Computed values

Crystal & Symmetry & Functional & Result \\
\hline
NiIn$_{6}$ & P4/mmm & r²SCAN & imaginary part of the interband dielectric function at 3 eV 9.2; imaginary part of the interband dielectric function at 5 eV 2.3 \\
CaLaAuSn & F$\bar{4}$3m & r²SCAN & atomic volume 27.8 Å³/atom \\